LaCu2Si2 (I4/mmm) was studied in r2SCAN meta-GGA, where its E_f equals -0.61 eV atom⁻¹.

RbSrBi (Pnma) was studied in r²SCAN+rVV10, where its total magnetic moment per atom equals 0.00 μB/atom.

ScTiB2C (R3m) was studied in r2SCAN meta-GGA, where its average volume per atom equals 10.2 A^3/atom.

Within r²SCAN+rVV10, SrGa2P2 (P63/mmc) is found to have a total magnetic moment per atom of 0.00 μB/atom.

BaCrTe2 (Cmcm) was studied in r²SCAN+rVV10, where its ρ equals 5.36 g/cm^3 and its cohesive energy (E_coh) equals 3.89 eV atom⁻¹.

Li12BaGe4 (Im-3) was studied in r2SCAN meta-GGA (remark: the magnetic order is undecided), where its total magnetic moment per atom equals 0.07 μB/atom.

Within DFT (PBEsol), SrMgHg2 (Fm-3m) (wavelength: 633, thickness: 10) is found to have a C* of 27, a solar-weighted absorptance of a planar surface of 22 %, a luminous transmittance in daylight (10 nm film) of 53 %, a width of the hyperbolic energy window of 0.00 eV and an absolute reflectance anisotropy between polarizations at 633 nm of 0 points.

Ba4Ti3GeO12 (R3m) was studied in r2SCAN meta-GGA, where its static εr equals 84.7.

Within r²SCAN+rVV10, at 0 K, by one route, potassium hydroxide (Cmc21) is found to have a spontaneous polarization of 15.4 μC/cm2.

BaPtP (P-6m2) was studied in DFT (PBEsol), where its average volume per atom equals 23.5 A^3/atom.

Within r2SCAN meta-GGA, BaPt2In2 (I4/mmm) is found to have a width of the hyperbolic energy window of 0.00 eV, a C* of 10, a CIELAB lightness of 74, a CIELAB a* of 10, a yellowness (b*) of -1 and a lowest of the three principal plasma energies of 4.57 eV.

Sr2MgWO6 (I4/m) was studied in r2SCAN meta-GGA, where its E_f equals -3.02 eV atom⁻¹.